First-principles data

Crystal  Case  Theory  Remark  Result
T-phase (P4mm) PbTiO3 (001) layer between two grounded Pt (001) contacts  17 cation planes thick, ending in TiO2, fcc Pt strained to fit the film, abrupt single-domain model, with Hf in place of all the outermost cations at its top interface, polarized away from the top interface, planes counted from the interface that the polarization points away from  r2SCAN+rVV10  not checked against measurements  g(EF) for cation layer 13 0.00073 per eV per cation; g(EF) for cation layer 14 0.00070 per eV per cation; g(EF) for cation layer 15 0.022 per eV per cation; g(EF) for cation layer 16 0.042 per eV per cation; g(EF) for cation layer 17 0.29 per eV per cation
T-phase (P4mm) PbTiO3 (001) layer between two grounded Ag (001) contacts  17 cation planes thick, ending in TiO2, fcc Ag strained to fit the film, abrupt single-domain model, planes counted from the interface that the polarization points away from  r2SCAN+rVV10  not checked against measurements; the electrode is strained by up to 5.0%  g(EF) for cation layer 13 0.57 per eV per cation; g(EF) for cation layer 14 0.0097 per eV per cation; g(EF) for cation layer 15 1.4 per eV per cation; g(EF) for cation layer 16 0.021 per eV per cation; g(EF) for cation layer 17 1.6 per eV per cation
shorted MIM structure with TiC(001) plates and a (001)-oriented P4mm KNbO3 insulator  17 cation planes thick, ending in KO, rock-salt TiC strained to fit the film, abrupt single-domain model, planes counted from the interface that the polarization points away from  r2SCAN+rVV10  not checked against measurements; the electrode is strained by up to 8.1%  g(EF) for cation layer 13 0.0045 per eV per cation; g(EF) for cation layer 14 0.33 per eV per cation; g(EF) for cation layer 15 0.0061 per eV per cation; g(EF) for cation layer 16 0.46 per eV per cation; g(EF) for cation layer 17 0.0069 per eV per cation
T-phase (P4mm) BaTiO3 (001) layer between two grounded Pt (001) contacts  17 cation planes thick, ending in TiO2, fcc Pt strained to fit the film, abrupt single-domain model, planes counted from the interface that the polarization points away from  r2SCAN+rVV10  not checked against measurements  g(EF) for cation layer 13 0.14 per eV per cation; g(EF) for cation layer 14 0.0026 per eV per cation; g(EF) for cation layer 15 0.25 per eV per cation; g(EF) for cation layer 16 0.014 per eV per cation; g(EF) for cation layer 17 0.18 per eV per cation
T-phase (P4mm) BaTiO3 (001) layer between two grounded Fe (001) contacts  17 cation planes thick, ending in BaO, bcc Fe strained to fit the film, abrupt single-domain model, planes counted from the interface that the polarization points away from  r2SCAN+rVV10  not checked against measurements  g(EF) for cation layer 13 0.0097 per eV per cation; g(EF) for cation layer 14 0.80 per eV per cation; g(EF) for cation layer 15 0.0089 per eV per cation; g(EF) for cation layer 16 0.65 per eV per cation; g(EF) for cation layer 17 0.018 per eV per cation
short-circuited SrIrO3/BaTiO3/SrIrO3 (001) capacitor with a tetragonal P4mm film and IrO2-terminated electrodes  17 cation planes thick, ending in BaO, cubic perovskite SrIrO3 strained to fit the film, abrupt single-domain model, planes counted from the interface that the polarization points away from  r2SCAN+rVV10  not checked against measurements  g(EF) for cation layer 13 7.4e-06 per eV per cation; g(EF) for cation layer 14 0.00057 per eV per cation; g(EF) for cation layer 15 0.00086 per eV per cation; g(EF) for cation layer 16 0.026 per eV per cation; g(EF) for cation layer 17 0.014 per eV per cation
a shorted capacitor of tetragonal (P4mm) PbTiO3 (001) between Rh(001) electrodes  17 cation planes thick, ending in TiO2, fcc Rh strained to fit the film, abrupt single-domain model, planes counted from the interface that the polarization points away from  r2SCAN+rVV10  not checked against measurements  g(EF) for cation layer 13 0.20 per eV per cation; g(EF) for cation layer 14 0.0046 per eV per cation; g(EF) for cation layer 15 0.45 per eV per cation; g(EF) for cation layer 16 0.030 per eV per cation; g(EF) for cation layer 17 0.12 per eV per cation
a shorted capacitor of tetragonal (P4mm) PbTiO3 (001) between RuO2-ended SrRuO3(001) electrodes  25 cation planes thick, ending in PbO, cubic perovskite SrRuO3 strained to fit the film, abrupt single-domain model, planes counted from the interface that the polarization points away from  r2SCAN+rVV10  not checked against measurements  g(EF) for cation layer 13 2.3e-09 per eV per cation; g(EF) for cation layer 14 2e-08 per eV per cation; g(EF) for cation layer 15 1.7e-08 per eV per cation; g(EF) for cation layer 16 1.5e-07 per eV per cation; g(EF) for cation layer 17 1.7e-07 per eV per cation; g(EF) for cation layer 18 2.8e-06 per eV per cation
T-phase (P4mm) BaTiO3 (001) layer between two grounded Cr (001) contacts  16 cation planes thick, ending in TiO2 below and BaO above, bcc Cr strained to fit the film, single domain, polarized away from the top interface, planes counted from the interface that the polarization points away from  r2SCAN+rVV10  not checked against measurements; an interface reacted  g(EF) for cation layer 13 0.0026 per eV per cation; g(EF) for cation layer 14 0.19 per eV per cation; g(EF) for cation layer 15 0.011 per eV per cation; g(EF) for cation layer 16 0.40 per eV per cation
a shorted capacitor of tetragonal (P4mm) BaTiO3 (001) between Au(001) electrodes  17 cation planes thick, ending in BaO, fcc Au strained to fit the film, abrupt single-domain model, planes counted from the interface that the polarization points away from  r2SCAN+rVV10  not checked against measurements  g(EF) for cation layer 13 1.9e-06 per eV per cation; g(EF) for cation layer 14 0.00024 per eV per cation; g(EF) for cation layer 15 0.00012 per eV per cation; g(EF) for cation layer 16 0.0028 per eV per cation; g(EF) for cation layer 17 0.016 per eV per cation
MFM capacitor of tetragonal (P4mm) BaTiO3 (001) with its Ir-terminated IrAl(001) top and bottom electrodes shorted  16 cation planes thick, ending in TiO2 below and BaO above, CsCl-type IrAl strained to fit the film, abrupt single-domain model, polarized toward the top interface, planes counted from the interface that the polarization points away from  r2SCAN+rVV10  not checked against measurements; the electrode is strained by up to 6.2%  g(EF) for cation layer 13 0.00083 per eV per cation; g(EF) for cation layer 14 0.00042 per eV per cation; g(EF) for cation layer 15 0.014 per eV per cation; g(EF) for cation layer 16 0.054 per eV per cation
T-phase (P4mm) PbZr0.5Ti0.5O3 (001) layer between two grounded Ag (001) contacts  17 cation planes thick, ending in (Zr,Ti)O2, ordered alloy, fcc Ag strained to fit the film, abrupt single-domain model, planes counted from the interface that the polarization points away from  r2SCAN+rVV10  not checked against measurements  g(EF) for cation layer 13 6.7e-05 per eV per cation; g(EF) for cation layer 14 4.2e-05 per eV per cation; g(EF) for cation layer 15 0.0028 per eV per cation; g(EF) for cation layer 16 0.0083 per eV per cation; g(EF) for cation layer 17 0.18 per eV per cation
shorted MIM structure with VN(001) plates and a (001)-oriented P4mm KNbO3 insulator  17 cation planes thick, ending in KO, rock-salt VN strained to fit the film, abrupt single-domain model, polarity named as it started, planes counted from the interface that the polarization points away from  r2SCAN+rVV10  not checked against measurements; the film lost most of its polarization as it relaxed  g(EF) for cation layer 13 0.0091 per eV per cation; g(EF) for cation layer 14 0.63 per eV per cation; g(EF) for cation layer 15 0.0049 per eV per cation; g(EF) for cation layer 16 0.31 per eV per cation; g(EF) for cation layer 17 0.026 per eV per cation
a shorted capacitor of tetragonal (P4mm) BaTiO3 (001) between LaO-ended LaNiO3(001) electrodes  17 cation planes thick, ending in TiO2, cubic perovskite LaNiO3 strained to fit the film, abrupt single-domain model, planes counted from the interface that the polarization points away from  r2SCAN+rVV10  not checked against measurements  g(EF) for cation layer 13 0.19 per eV per cation; g(EF) for cation layer 14 0.0032 per eV per cation; g(EF) for cation layer 15 0.30 per eV per cation; g(EF) for cation layer 16 0.0033 per eV per cation; g(EF) for cation layer 17 0.21 per eV per cation
T-phase (P4mm) KNbO3 (001) layer between two grounded Pd (001) contacts  17 cation planes thick, ending in NbO2, fcc Pd strained to fit the film, abrupt single-domain model, planes counted from the interface that the polarization points away from  r2SCAN+rVV10  not checked against measurements  g(EF) for cation layer 13 0.26 per eV per cation; g(EF) for cation layer 14 0.0045 per eV per cation; g(EF) for cation layer 15 0.34 per eV per cation; g(EF) for cation layer 16 0.0099 per eV per cation; g(EF) for cation layer 17 0.21 per eV per cation